* Ni2Ge (dinickel germanide) in P6_3/mmc, no. 194: PBEsol+DMFT largest screened d-shell local moment in the paramagnetic phase 0.086 Bohr magnetons, largest instantaneous d-shell moment m_inst 0.995 Bohr magnetons, quasiparticle mass enhancement 1/Z 1.360
* Co2WSi2 in I4/mmm, no. 139: PBEsol+DMFT largest screened d-shell local moment in the paramagnetic phase 0.154 Bohr magnetons, largest instantaneous d-shell moment m_inst 1.331 Bohr magnetons, quasiparticle mass enhancement 1/Z 1.222